- Ni2CoGaO6 (No. 146): MS1 largest spin moment on one atom 1.478 μB
- CaMnO2 (No. 59), under 2 GPa: HSE06 largest spin moment on one atom 4.430 μB
- TiMnPtIn (F-43m), on the lattice of TiMnPtAl: HSE06 (remark: doubtful: a missing or small moment may come from starting with too little spin, or none) largest spin moment on one atom 0.001 μB
- trirutile Ta2VO6, +3% (001) biaxial strain: WC (remark: not the ground state) largest spin moment on one atom 1.981 μB